DFT results

Within r2SCAN+rVV10, the band of the antisymmetric Si-N stretch of NH bonded to two Si (mixed with the bend of NH bonded to two Si; one mode per cell) on amorphous Si3N4 with 4.3 F and 4.3 NH per nm² (1.2 nm² cell) (remark: not checked against measurements; one small patch, and a learned potential made the glass) is found to have an integrated IR absorption intensity per cell, polarised along the surface normal of 0.3 km/mol. Within r2SCAN+rVV10, the band of the N-C stretch of CH2 bonded to C and N (mixed with the rock of CH3 bonded to C; the lower in wavenumber of 2 such; 2 modes per cell) at the reacting site after the step Hf(NEtMe)4 → Hf(NEtMe)3* + NEtMe* on bare buckled-dimer Si(100)-p(2×2) surface (1.2 nm² cell) (remark: not checked against measurements; this method's intensities are noisy on Si and Ge, and weak ones by twofold or more; the product may have lower forms) is found to have an integrated IR absorption intensity per cell, polarised along the surface normal of 5.6 km/mol. Within PBEsol, the band of the Si-O stretch of O bonded to Hf and Si (mixed with the Hf-O stretch of O bonded to Hf and Si; one mode per cell) at the reacting site after the step O-H* + HfCl4 → O-HfCl3* + HCl on dried amorphous SiO2, with strained, exposed Si and 1.4 free OH per nm² (1.5 nm² cell) (remark: not checked against measurements; one small patch, and a learned potential made the glass; the product may have lower forms) is found to have an integrated IR absorption intensity per cell, polarised along the surface normal of 180 km/mol.